| crystal | case | functional | remark | total energy relative to the ferroelectric orthorhombic (Pca2_1) film [meV per formula unit] |
|---|---|---|---|---|
| Sr-doped antipolar orthorhombic Pbca HfO₂ with 3.12% Sr on the cation sites and 1.56% charge-compensating O vacancies on the O sites | clamped to the polar phase's (001) plane at 0% biaxial strain, in its own lowest orientation, one quasi-random Hf31SrO63 cell | r2SCAN meta-GGA | not checked against measurements | -15.7 |
| polar orthorhombic (Pca21) Hf0.5Zr0.5O2 with Ga on 6.25% of the cation sites and compensating vacancies on 1.56% of the O sites | clamped to the polar phase's (001) plane at -3% biaxial strain, in its own lowest orientation, one quasi-random Hf15Zr15Ga2O63 cell | r2SCAN meta-GGA | not checked against measurements | -55.9 |
| antipolar orthorhombic Pbca HfO₂ | clamped to the polar phase's (011) plane at 0% biaxial strain, in its own lowest orientation | DFT-LDA | not checked against measurements | -18.3 |
| monoclinic Hf₀.₅Zr₀.₅O₂, space group P21/c, with Ti substituted on 6.25% of the cation sublattice | clamped to the polar phase's (001) plane at +2% biaxial strain, in its own lowest orientation, one quasi-random Hf15Zr15Ti2O64 cell | r2SCAN+rVV10 | not checked against measurements | -68.9 |
| Mg-doped antipolar orthorhombic Pbca HfO₂ with 3.12% Mg on the cation sites and 1.56% charge-compensating O vacancies on the O sites | clamped to the polar phase's (111) plane at +3% biaxial strain, in its own lowest orientation, one quasi-random Hf31MgO63 cell | HSE06 on r2SCAN+rVV10 geometries | not checked against measurements | 7.4 |
| Al-doped monoclinic HfO₂ (P21/c) with Al on 6.25% of cation sites and charge-compensating vacancies on 1.56% of O sites | clamped to the polar phase's (111) plane at +2% biaxial strain, in its own lowest orientation, one quasi-random Hf30Al2O63 cell | r2SCAN+rVV10 | not checked against measurements | 5.7 |
| Pca2₁ Hf₀.₅Zr₀.₅O₂ with 6.25% Sc on cation sites, compensated by vacancies on 1.56% of O sites | clamped to the polar phase's (111) plane at 0% biaxial strain, in its own lowest orientation, one quasi-random Hf15Zr15Sc2O63 cell | HSE06 on r2SCAN+rVV10 geometries | not checked against measurements | -0.3 |
| monoclinic ZrO₂, space group P21/c, with Ti substituted on 6.25% of the cation sublattice | clamped to the polar phase's (001) plane at -3% biaxial strain, in its own lowest orientation, one quasi-random Zr30Ti2O64 cell | r2SCAN+rVV10 | not checked against measurements | -32.7 |
| Pca2₁ ZrO₂ with 3.12% Mg on cation sites, compensated by vacancies on 1.56% of O sites | clamped to the polar phase's (001) plane at -2% biaxial strain, in its own lowest orientation, one quasi-random Zr31MgO63 cell | DFT-LDA | not checked against measurements | -25.3 |
| tetragonal (P42/nmc) Hf0.5Zr0.5O2 with La on 6.25% of the cation sites and compensating vacancies on 1.56% of the O sites | clamped to the polar phase's (111) plane at -2% biaxial strain, in its own lowest orientation, one quasi-random Hf15Zr15La2O63 cell | r2SCAN meta-GGA | the same calculation in r2SCAN+rVV10 missed its lab check; the tetragonal cell is distorted, and is tetragonal only on average | -12.2 |
| monoclinic ZrO₂ (P21/c) | clamped to the polar phase's (001) plane at -2% biaxial strain, in its own lowest orientation | r2SCAN meta-GGA | not checked against measurements | -41.6 |
| monoclinic (P21/c) HfO2 with Ce on 6.25% of the cation sites | clamped to the polar phase's (001) plane at -2% biaxial strain, in its own lowest orientation, one quasi-random Hf30Ce2O64 cell | HSE06 on r2SCAN+rVV10 geometries | not checked against measurements | -41.1 |